We ran r2SCAN on TbInF4 (Pmc21) and found that its formation energy from the elements is -3.51 eV per atom.